Simulation summary

Au₂Ga in Fm3̄m
functional: PET-OMat-S (machine-learned potential)
longitudinal sound velocity vl (polycrystalline): 2.787 km/s
transverse elastic wave velocity in the polycrystal: 0.758 km/s
θD from the mean sound velocity: 95.77 K

YFeIn in C2/m
functional: DFT (PBEsol)
longitudinal sound velocity vl (polycrystalline): 4.491 km/s
transverse elastic wave velocity in the polycrystal: 2.474 km/s
θD from the mean sound velocity: 300.6 K

Ir₇Zn in Fm3̄m
functional: DFT (PBEsol)
longitudinal sound velocity vl (polycrystalline): 5.312 km/s
transverse elastic wave velocity in the polycrystal: 2.933 km/s
θD from the mean sound velocity: 403.8 K

MnIrCoSn in F-43m
functional: PET-OMat-S (machine-learned potential)
longitudinal sound velocity vl (polycrystalline): 4.756 km/s
transverse elastic wave velocity in the polycrystal: 2.406 km/s
θD from the mean sound velocity: 326.7 K

CoPb2 in C2/m
functional: DFT (PBEsol)
longitudinal sound velocity vl (polycrystalline): 2.797 km/s
transverse elastic wave velocity in the polycrystal: 1.377 km/s
θD from the mean sound velocity: 165.7 K

SrIrCo in Imma
functional: r2SCAN meta-GGA
longitudinal sound velocity vl (polycrystalline): 3.849 km/s
transverse elastic wave velocity in the polycrystal: 1.880 km/s
θD from the mean sound velocity: 237.3 K

SrSbAsO₆ in P3̄1m
functional: DFT (PBEsol)
longitudinal sound velocity vl (polycrystalline): 5.852 km/s
transverse elastic wave velocity in the polycrystal: 3.184 km/s
θD from the mean sound velocity: 443.2 K

PbIn₂O₄ in Fd3̄m, with the lattice vectors of CaIn₂O₄
functional: MACE-MPA-0 (machine-learned potential)
longitudinal sound velocity vl (polycrystalline): 4.309 km/s
transverse elastic wave velocity in the polycrystal: 1.422 km/s
θD from the mean sound velocity: 195.8 K